When the reaction [C4H9S]* + Al(iBu)3 → iBu* + [C4H9S]Al(iBu)2 (Al(iBu)3 = triisobutylaluminium) at a full inhibitor layer of butanethiol (bound by BuSH → C4H9S* + ½ H2; 5.7 per nm²), less one molecule per cell, on clean Ru(0001) (1.57 nm² cell, gas at 10 Pa) is calculated with transition-state theory on optB88-vdW//r²SCAN+rVV10 (remark: not checked against measurements; a higher saddle may lie on the way; an inhibitor lifts off the surface, over an unknown barrier; an unconfirmed saddle; the separated products may be too high; with estimated vibrations), the lg(r_net / s⁻¹) per site, competing pathways excluded, T = 150 °C is -14.1, the lg(r_net / s⁻¹) per site, competing pathways excluded, T = 250 °C is -11.3 and the lg(r_net / s⁻¹) per site, competing pathways excluded, T = 350 °C is -9.7. We ran transition-state theory on r²SCAN+rVV10 on tetrakis(dimethylamido)hafnium adsorbed on a full inhibitor layer of butanethiol (bound by BuSH + NH2* → C4H9S* + NH3; 3.4 per nm²), less one molecule per cell, on (NH₂ + H)/Si(100)-(2×1) (1 NH₂ and 1 H per dimer, all NH₂ on the same side of the row) (1.18 nm² cell, gas at 10 Pa) (remark: not checked against measurements; with estimated vibrations) and found that its common logarithm of the fraction of sites occupied by the intact molecule at equilibrium at 250 °C, disregarding reactions is -7.9. We ran rev-vdW-DF2//r²SCAN+rVV10 on the reaction AlH3(NMe3) → AlH3* + NMe3 (AlH3(NMe3) = trihydrido(trimethylamine)aluminium) at a full inhibitor layer of (dimethylamino)trimethylsilane (bound by SiMe3(NMe2) + H* → SiC3H9* + C2H7N; 2.8 per nm²), less one molecule per cell, on amorphous SiO₂ surface with an OH density of 4.1 nm⁻² (1.45 nm² cell) (remark: not checked against measurements; one patch of a glass that a learned potential made; the slab has a lower form) and found that its overall energy change of reaction from isolated reactants to isolated products is 0.48 eV. We ran r²SCAN+rVV10 on the reaction N-H* + Ru(EtCp)2 → N-Ru(EtCp)* + EtCpH (Ru(EtCp)2 = bis(ethylcyclopentadienyl)ruthenium) at a full inhibitor layer of pinacolborane (bound by HBpin + H* → BC6H12O2* + H2; 1.7 per nm²) on amorphous Si₃N₄, surface groups: 4.3 NH₂/nm² + 4.3 NH/nm² (1.16 nm² cell) (remark: one patch of a glass that a learned potential made; the slab has a lower form) and found that its H–C distance between the reacting atoms in the transition state is 1.26 Å, its Ru–N distance between the reacting atoms in the transition state is 2.15 Å, its N–H distance between the reacting atoms in the transition state is 1.47 Å, its d(Ru–C)_TS, shortest of 5 reacting pairs is 2.21 Å and its d(Ru–C)_TS, longest of 5 reacting pairs is 3.41 Å. When the reaction Ru(EtCp)2 → C14H17Ru* + H* (by C-H scission, on the surface's metal atoms; Ru(EtCp)2 = bis(ethylcyclopentadienyl)ruthenium) at a full inhibitor layer of diethyl sulfide (bound by Et2S → C2H5S* + C2H5*; 2.2 per nm²), less one molecule per cell, on bare TiN(100) (1.78 nm² cell, gas at 10 Pa) is calculated with transition-state theory on optB88-vdW//r²SCAN+rVV10 (remark: not checked against measurements; assumes that the H is carried off; no saddle was found; other bonds change too; the inhibitors move aside, over an unknown barrier; the products lie above the transition state; with estimated vibrations), the lg(r_net / s⁻¹) per site, competing pathways excluded, T = 150 °C is -0.1, the lg(r_net / s⁻¹) per site, competing pathways excluded, T = 250 °C is 0.3 and the lg(r_net / s⁻¹) per site, competing pathways excluded, T = 350 °C is 0.1. When the reaction O-H* + HfCp(NMe2)3 → O-Hf(NMe2)3* + CpH (HfCp(NMe2)3 = (cyclopentadienyl)tris(dimethylamido)hafnium) on 4H-SiC(0001) surface with one OH group bonded to each topmost Si (0.98 nm² cell) is calculated with rev-vdW-DF2//r²SCAN+rVV10 (remark: r2SCAN+rVV10 missed its lab check on barriers; on the hexagonally stacked one of this polytype's two terraces; the saddle may be that of another motion), the activation energy Ea referenced to the adsorbed state is 1.88 eV and the transition-state energy relative to the separated reactants is 1.23 eV. When the reaction ZrCp(NMe2)3 → Zr(C5H5)(NMe2)2* + NMe2* (ZrCp(NMe2)3 = (cyclopentadienyl)tris(dimethylamido)zirconium) at a full inhibitor layer of butanethiol (bound by BuSH → C4H9S* + ½ H2; 6.1 per nm²), less one molecule per cell, on clean W(110) (1.48 nm² cell, gas at 10 Pa) is calculated with transition-state theory on optB88-vdW//r²SCAN+rVV10 (remark: not checked against measurements; a surface atom is drawn up, over an unknown barrier; from a constrained structure, not a true saddle; the final products' energy is unknown; the reference layer relaxed to a lower form; with estimated vibrations), the lg(r_net / s⁻¹) per site, competing pathways excluded, T = 150 °C is -73.9, the lg(r_net / s⁻¹) per site, competing pathways excluded, T = 250 °C is -61.1 and the lg(r_net / s⁻¹) per site, competing pathways excluded, T = 350 °C is -52.3. When the reaction O-H* + Hf(OiPr)4 → O-Hf(OiPr)3* + iPrOH (Hf(OiPr)4 = tetraisopropoxohafnium) on amorphous Al2O3 with 7.2 OH per nm² (2.22 nm² cell, gas at 10 Pa) is calculated with transition-state theory on ωB97M-V//r²SCAN+rVV10 (remark: r2SCAN+rVV10 missed its lab check on sticking probabilities; a lower path may exist; includes a surface proton's move; one patch of a glass that a learned potential made; the slab has a lower form), the Arrhenius activation energy referenced to the adsorbed state at 250 °C is 0.51 eV and the log k (base 10, k in s⁻¹) for the surface reaction from the adsorbed state at 250 °C is 7.6. We ran transition-state theory on rev-vdW-DF2//r²SCAN+rVV10 on the reaction C8H18O3P* + H2O → OctPO3H2 + OH* at a full inhibitor layer of octylphosphonic acid (bound by OctPO3H2 + OH* → PC8H17O3* + H* + H2O; 5.0 per nm²) on amorphous HfO₂ surface with an OH density of 6.7 nm⁻² (1.19 nm² cell, gas at 10 Pa) (remark: r2SCAN+rVV10 missed its lab check on layers' densities and losses; a higher saddle may lie on the way; an unconfirmed saddle; one patch of a glass that a learned potential made; other bonds change too; the loss may only thin the layer; the top comes before the co-reactant splits; with estimated vibrations) and found that its lg(r_net / s⁻¹) per site, competing pathways excluded, T = 150 °C is -6.8, its lg(r_net / s⁻¹) per site, competing pathways excluded, T = 250 °C is -3.7, its lg(r_net / s⁻¹) per site, competing pathways excluded, T = 350 °C is -1.6 and its lg(r_net / s⁻¹) per site, competing pathways excluded, T = 450 °C is -0.6. We ran optB88-vdW//r²SCAN+rVV10 on the reaction Ru(EtCp)2 → C14H17Ru* + H* (by C-H scission; Ru(EtCp)2 = bis(ethylcyclopentadienyl)ruthenium) at a full inhibitor layer of butylsilane (bound by SiH3(nBu) → SiC4H11* + ½ H2; 6.1 per nm²), less one molecule per cell, on clean Cu(111) (1.48 nm² cell) (remark: not checked against measurements; a product has no bond to the surface, and might desorb) and found that its reaction energy before product desorption, relative to the separated reactants is 1.02 eV. When bis(ethylcyclopentadienyl)ruthenium adsorbed on a full inhibitor layer of (dimethylamino)trimethylsilane (bound by SiMe3(NMe2) + H* → SiC3H9* + C2H7N; 2.8 per nm²) on hydroxylated wurtzite ZnO(0001), with 5.6 bridging OH per nm² (1.44 nm² cell) is calculated with HSE06-D3(BJ)//r²SCAN+rVV10 (remark: not checked against measurements; the polar slab has an unscreened field), the non-dissociative adsorption energy (negative if bound) is -0.55 eV. When tetrakis(dimethylamido)hafnium adsorbed on a full inhibitor layer of bis(dimethylamino)dimethylsilane (bound by SiMe2(NMe2)2 + H* → SiC4H12N* + C2H7N; 2.8 per nm²) on Co native oxide surface model: wurtzite CoO(0001), 5.7 OH/nm², all bridging (1.40 nm² cell) is calculated with r²SCAN+rVV10 (remark: not checked against measurements), the non-dissociative adsorption energy (negative if bound) is -0.66 eV. We ran transition-state theory on optB88-vdW//r²SCAN+rVV10 on the reaction RuCp2 → C10H9Ru* + H* (by C-H scission; RuCp2 = bis(cyclopentadienyl)ruthenium) on clean Co(0001) (0.84 nm² cell, gas at 10 Pa) (remark: r2SCAN+rVV10 missed its lab check on sticking probabilities; a higher saddle may lie on the way; crowded by its periodic images; the adsorbed molecule has a nearly broken bond; with estimated vibrations) and found that its Arrhenius activation energy referenced to the adsorbed state at 250 °C is 0.67 eV and its log k (base 10, k in s⁻¹) for the surface reaction from the adsorbed state at 250 °C is 5.2. We ran optB88-vdW//r²SCAN+rVV10 on the reaction O-H* + Ru(EtCp)2 → O-Ru(EtCp)* + EtCpH (Ru(EtCp)2 = bis(ethylcyclopentadienyl)ruthenium) at a full inhibitor layer of butanethiol (bound by BuSH + OH* → C4H9S* + H2O; 4.1 per nm²), less one molecule per cell, on amorphous MoO3 with 4.1 OH per nm² (a model of molybdenum's native oxide) (1.46 nm² cell) (remark: not checked against measurements; a spectator ligand has slipped on or left its metal; from a constrained structure, not a true saddle; one patch of a glass that a learned potential made) and found that its transition-state energy relative to the separated reactants is 0.61 eV, its activation energy Ea referenced to the adsorbed state is 1.98 eV and its transition-state energy difference between the inhibited and uninhibited surfaces (inhibited − uninhibited, each at its best site) is 0.97 eV. When the reaction O-H* + MoOCl4 → O-MoCl4(OH)* on hydroxylated rutile SnO2(110), with 4.7 terminal OH and 4.7 bridging OH per nm² (1.29 nm² cell, gas at 10 Pa) is calculated with transition-state theory on optB88-vdW//r²SCAN+rVV10 (remark: r2SCAN+rVV10 missed its lab check on sticking probabilities; a lower, reacted state exists; includes a surface proton's move; other bonds change too; sensitive to the slab's thickness; the saddle may be that of another motion; with estimated vibrations), the log k (base 10, k in s⁻¹) for the surface reaction from the adsorbed state at 250 °C is 5.7. When the reaction Ru(C5H5)Et(CO)* + H2 → Ru(C5H5)Et(CO)(H2) (which leaves the surface, with the co-reactant's H-H bond parted) on AlN(0001), with NH2 on three in four of the top Al atoms and NH3 on the rest, carrying the product of RuCpEt(CO)2 → Ru(C5H5)Et(CO)* + CO (1.00 nm² cell, gas at 10 Pa) is calculated with transition-state theory on rev-vdW-DF2//r²SCAN+rVV10 (remark: not checked against measurements; the polar slab has an unscreened field; the precursor's own reaction is doubtful), the lg(r_net / s⁻¹) per site, competing pathways excluded, T = 150 °C is -2.2, the lg(r_net / s⁻¹) per site, competing pathways excluded, T = 250 °C is -0.8, the lg(r_net / s⁻¹) per site, competing pathways excluded, T = 350 °C is 0.2 and the lg(r_net / s⁻¹) per site, competing pathways excluded, T = 450 °C is 0.9. When H2O adsorbed on a full inhibitor layer of bis(dimethylamino)dimethylsilane (bound by SiMe2(NMe2)2 → SiC4H12N* + C2H6N*; 1.3 per nm²) on clean C54-TiSi₂(001) surface (1.57 nm² cell) is calculated with optB88-vdW//r²SCAN+rVV10 (remark: r2SCAN+rVV10 missed its lab check on layers' densities and losses; the slab has a lower form), the non-dissociative adsorption energy (negative if bound) is -0.71 eV. We ran transition-state theory on rev-vdW-DF2//r²SCAN+rVV10 on HfCl4 adsorbed on a full inhibitor layer of acetic acid (bound by AcOH + OH* → C2H3O2* + H2O; 4.5 per nm²), less one molecule per cell, on hydroxylated m-ZrO₂(1̄11) with 4.5 bridging OH/nm² (1.33 nm² cell) (remark: not checked against measurements; with estimated vibrations) and found that its molecular desorption activation energy from the local Arrhenius slope at 250 °C is 1.73 eV, its lg(k_des/s⁻¹), molecular desorption, T = 150 °C is -3.4, its lg(k_des/s⁻¹), molecular desorption, T = 250 °C is 0.6 and its lg(k_des/s⁻¹), molecular desorption, T = 350 °C is 3.2. When the reaction Ru(EtCp)(dmpd) → C14H19Ru* + H* (by C-H scission, with the H going to the surface's N; Ru(EtCp)(dmpd) = (2,4-dimethylpentadienyl)(ethylcyclopentadienyl)ruthenium) on bare TaN(100), cubic phase, distorted (1.54 nm² cell) is calculated with rev-vdW-DF2//r²SCAN+rVV10 (remark: r2SCAN+rVV10 missed its lab check on barriers; a higher saddle may lie on the way; a structure isn't fully relaxed; crowded by its periodic images; its electronic state is in doubt; the adsorbed molecule has a nearly broken bond; the ideal slab's distortion is peculiar to this cell), the activation energy Ea referenced to the adsorbed state is 1.95 eV. We ran rev-vdW-DF2//r²SCAN+rVV10 on the reaction MoCl5 → MoCl4* + Cl* at a full inhibitor layer of 3-hexyne (bound by hexyne + H* → C6H11*; 2.7 per nm²) on amorphous WO₃ with an OH density of 4.1 nm⁻², as a model of native W oxide (1.46 nm² cell) (remark: not checked against measurements; one patch of a glass that a learned potential made) and found that its reaction energy before product desorption, relative to the separated reactants is -0.73 eV. We ran optB88-vdW//r²SCAN+rVV10 on tricarbonyl(trimethylenemethane)ruthenium adsorbed on a full inhibitor layer of (dimethylamino)trimethylsilane (bound by SiMe3(NMe2) → SiC3H9* + C2H6N*; 1.1 per nm²) on Mo(110), with half a layer of O in threefold hollows (2×1) (1.82 nm² cell) (remark: not checked against measurements) and found that its non-dissociative adsorption energy (negative if bound) is -0.80 eV. We ran transition-state theory on rev-vdW-DF2//r²SCAN+rVV10 on the reaction Si-H* + MoF6 → Si-F* + MoHF5 on Si0.5Ge0.5(100)-(2×1), with one H on each dimer atom (1.22 nm² cell, gas at 10 Pa) (remark: this method missed its lab check on sticking probabilities; an electron probably moves on adsorption; one random arrangement of the alloy; the path was followed in a higher electronic state) and found that its lg(r_net / s⁻¹) per site, competing pathways excluded, T = 150 °C is -4.7, its lg(r_net / s⁻¹) per site, competing pathways excluded, T = 250 °C is -3.8, its lg(r_net / s⁻¹) per site, competing pathways excluded, T = 350 °C is -3.2 and its lg(r_net / s⁻¹) per site, competing pathways excluded, T = 450 °C is -2.7. We ran transition-state theory on r²SCAN+rVV10 on bis(ethylcyclopentadienyl)ruthenium adsorbed on a full inhibitor layer of (dimethylamino)trimethylsilane (bound by SiMe3(NMe2) → SiC5H14N* + ½ H2; 2.0 per nm²), less one molecule per cell, on bare tetragonal W2N(001), of the β-Mo2N type (1.46 nm² cell) (remark: not checked against measurements; its electronic state is in doubt; the slab has a lower form; with estimated vibrations) and found that its molecular desorption activation energy from the local Arrhenius slope at 250 °C is 1.36 eV, its log₁₀ of the Arrhenius prefactor for desorption of the intact molecule, in s⁻¹, at 250 °C is 19.6, its lg(k_des/s⁻¹), molecular desorption, T = 150 °C is 3.3, its lg(k_des/s⁻¹), molecular desorption, T = 250 °C is 6.5 and its lg(k_des/s⁻¹), molecular desorption, T = 350 °C is 8.6. We ran transition-state theory on rev-vdW-DF2//r²SCAN+rVV10 on the reaction [C6H6N]* + HfCl4 → Cl* + [C6H6N]HfCl3 at a full inhibitor layer of aniline (bound by aniline + OH* → C6H6N* + H2O; 3.3 per nm²) on hydroxylated (0001) surface of hexagonal La₂O₃ with 10.0 OH groups per nm² (1.20 nm² cell, gas at 10 Pa) (remark: not checked against measurements; from a constrained structure, not a true saddle; in the adsorbed product the ligand only bridges to the surface; other bonds change too; the constraint may raise the top; the products lie above the transition state; the slab has a lower form; the surface has many forms, and lower ones may exist; with estimated vibrations) and found that its log10 of the reverse rate constant in s⁻¹ at 250 °C is 4.1.